Computed values

Compound; Space group; Case; Theory; Remark; Result
FeCoB2; Pmn21; -; PET-OMat-S (machine-learned potential); without LO-TO splitting; top optical phonon 731 cm⁻¹
FeCo3; Pmm2, #25; -3% biaxial strain in (010), no Poisson relaxation; SevenNet-l3i5 (machine-learned potential); -; "energy relative to the unstrained cell 17.57 meV/atom; mean in-plane stress, positive in tension -9.757 GPa"